{"compound": "low-density amorphous InGaZnO4 (4.75 g/cm³)", "system": "O atom (bonded to 2 In, 1 Ga and 1 Zn; 3.00 Å from the defect) at an O vacancy holding two H (charge 0; as two H on metals; the missing O was bonded to 2 In, 1 Ga and 1 Zn; nearest metals Zn at 2.0 Å, Ga at 2.4 Å, In at 2.5 Å, In at 2.5 Å and Ga at 3.3 Å)", "method": "r2SCAN", "remark": "not checked against measurements; a learned potential made the glass; with the core hole its sign may differ", "O 1s XPS binding energy shift (initial-state approximation) referenced to the mean of all O sites in the defect-free film [eV]": 0.05, "O 1s BE shift (initial state only, same atom, defective minus pristine) [eV]": 0.09}